Calculated properties

## InGaZnO4 (amorphous), O atom (bonded to 1 Ga and 2 Zn; 2.81 Å from the defect) at an O vacancy holding one H (charge -1; as H on metal; the missing O was bonded to 2 Ga and 2 Zn; nearest metals Zn at 2.0 Å, Ga at 2.0 Å, Zn at 2.0 Å, Ga at 2.4 Å and Zn at 3.3 Å)
LAK on r2SCAN geometries results
remark: such values missed their lab check; a learned potential made the glass; metals trap two of the electrons, and in HSE06 such forms are almost never as stable as charge +1
¹⁷O NMR quadrupolar coupling parameter C_Q: 4.67 MHz